Calculated properties

According to rev-vdW-DF2, Li2B3N3Br2 (space group P321, #150) has a density of 2.55 g/cm^3.

At the r2SCAN+rVV10 level, Ga2TeSe2 (space group I41md, #109) shows a density of 4.99 g/cm^3, an energy relative to the most stable decomposition products of -10 meV atom⁻¹ and a cohesive energy of the solid of 3.39 eV/atom.

At the r²SCAN level, ZnBeCu2 (space group Fm-3m, #225) shows a density of 7.51 g/cm^3, an energy relative to the most stable decomposition products of 69 meV atom⁻¹, a cohesive energy of the solid of 3.31 eV/atom and a density of states at the Fermi energy of 0.24 per eV per atom.

According to r2SCAN+rVV10, CaGaSnH (space group P3m1) has a density of 4.77 g/cm^3, an energy relative to the most stable decomposition products of 21 meV atom⁻¹ and a cohesive energy of the solid of 3.25 eV/atom.

At the r²SCAN level, SnMgLi2Te4 (space group I-4, #82) shows a density of 4.18 g/cm^3, an energy relative to the most stable decomposition products of -13 meV atom⁻¹ and a cohesive energy of the solid of 2.95 eV/atom.

At the r²SCAN level, BiPtSb (space group P213, #198) shows a density of 11.94 g/cm^3, an energy relative to the most stable decomposition products of 12 meV atom⁻¹, a cohesive energy of the solid of 3.89 eV/atom and a density of states at the Fermi energy of 0.18 per eV per atom.

At the r²SCAN level, CaNb2O3(PO4)2 (space group C2/c) shows a density of 3.65 g/cm^3, an energy relative to the most stable decomposition products of -9 meV atom⁻¹ and a cohesive energy of the solid of 6.17 eV/atom.

According to r2SCAN+rVV10, thallium bismuth sulfide (space group R-3m, #166) has a density of 7.41 g/cm^3, an energy relative to the most stable decomposition products of -23 meV atom⁻¹ and a cohesive energy of the solid of 3.26 eV/atom.

At the r²SCAN level, AlCuLi (space group P-62m, #189) shows a density of 4.06 g/cm^3, an energy relative to the most stable decomposition products of 73 meV atom⁻¹, a cohesive energy of the solid of 3.19 eV/atom and a density of states at the Fermi energy of 0.26 per eV per atom.

At the r²SCAN level, Li7Na2As3 (space group P4/mmm, #123) shows a density of 2.82 g/cm^3, an energy relative to the most stable decomposition products of 29 meV atom⁻¹ and a cohesive energy of the solid of 2.55 eV/atom.

According to r2SCAN+D4, HgAsO3 (space group P-31m) has a density of 6.89 g/cm^3 and an energy relative to the most stable decomposition products of -16 meV atom⁻¹.

At the r²SCAN level, Li2CN2 (space group I4/mmm) shows a density of 1.89 g/cm^3, an energy relative to the most stable decomposition products of 50 meV atom⁻¹ and a cohesive energy of the solid of 4.78 eV/atom. Experimentally, Li2CN2 (tetragonal, I4/mmm) has a density of 1.51 g/cm³.